{"compound": "baddeleyite-type hafnium oxide", "system": "Ni substituting for Hf, lowest-energy configuration for each charge state", "method": "DFT-HSE06", "remark": "the supercell may bias an open shell's anisotropy; not checked against measurements", "E_f(strained) − E_f(unstrained) for q = -2 at EF = E_VBM, hydrostatic ΔV/V0 = -1.5% [meV]": 51, "E_f(strained) − E_f(unstrained) for q = -2 at EF = E_VBM, hydrostatic ΔV/V0 = +1.5% [meV]": -21, "formation enthalpy change of the defect in charge state -2 with -2% equibiaxial strain in the (001) plane, Fermi energy at the valence-band edge [meV]": 122, "formation enthalpy change of the defect in charge state -2 with +2% equibiaxial strain in the (001) plane, Fermi energy at the valence-band edge [meV]": -86, "formation energy change ΔE_form at the VBM for defect charge -2 (uniaxial stress ∥ [100], -1% strain) [meV]": 86, "formation energy change ΔE_form at the VBM for defect charge -2 (uniaxial stress ∥ [100], +1% strain) [meV]": -86}
{"compound": "4H-silicon carbide", "system": "complex formed by Al substituting for Si and H at an interstitial site, lowest-energy configuration for each charge state", "method": "DFT-HSE06", "remark": "not checked against measurements", "ΔEf (q = 0) at a hydrostatic volume change ΔV/V0 = -1.5% [meV]": 137, "ΔEf (q = 0) at a hydrostatic volume change ΔV/V0 = +1.5% [meV]": -141, "formation energy at -2% (001) biaxial strain relative to the unstrained crystal, q = 0 [meV]": 320, "formation energy at +2% (001) biaxial strain relative to the unstrained crystal, q = 0 [meV]": -315, "formation energy at -1% strain under [100] uniaxial stress relative to the unstrained crystal, charge state 0, energetically most favourable orientation [meV]": 58, "formation energy at +1% strain under [100] uniaxial stress relative to the unstrained crystal, charge state 0, energetically most favourable orientation [meV]": -72}
{"compound": "2H-aluminum nitride", "system": "Ru substituting for Al, lowest-energy configuration for each charge state", "method": "DFT-HSE06", "remark": "the spin is unsure; not checked against measurements", "E_f(strained) − E_f(unstrained) for q = -1 at EF = E_VBM, hydrostatic ΔV/V0 = -1.5% [meV]": 127, "E_f(strained) − E_f(unstrained) for q = -1 at EF = E_VBM, hydrostatic ΔV/V0 = +1.5% [meV]": -127, "formation enthalpy change of the defect in charge state -1 with -2% equibiaxial strain in the (001) plane, Fermi energy at the valence-band edge [meV]": 643, "formation enthalpy change of the defect in charge state -1 with +2% equibiaxial strain in the (001) plane, Fermi energy at the valence-band edge [meV]": -692, "ΔE_form (-1% strain, uniaxial stress ∥ [100], q = -1, EF at VBM, most stable orientation) [meV]": 120, "ΔE_form (+1% strain, uniaxial stress ∥ [100], q = -1, EF at VBM, most stable orientation) [meV]": -129}
{"compound": "diamond cubic Si", "space_group": "Fd-3m", "system": "Nb on Si's site, in its lowest form at each charge", "method": "DFT-HSE06", "E_f(strained) − E_f(unstrained) for q = -1 at EF = E_VBM, hydrostatic ΔV/V0 = -1.5% [meV]": 91, "E_f(strained) − E_f(unstrained) for q = -1 at EF = E_VBM, hydrostatic ΔV/V0 = +1.5% [meV]": -91, "change in defect formation energy at -2% biaxial strain in the (001) plane, most favorable orientation, charge state -1, Fermi level at the VBM [meV]": 28, "change in defect formation energy at +2% biaxial strain in the (001) plane, most favorable orientation, charge state -1, Fermi level at the VBM [meV]": -341, "ΔE_form (-1% strain, uniaxial stress ∥ [110], q = -1, EF at VBM, most stable orientation) [meV]": -42, "ΔE_form (+1% strain, uniaxial stress ∥ [110], q = -1, EF at VBM, most stable orientation) [meV]": -79}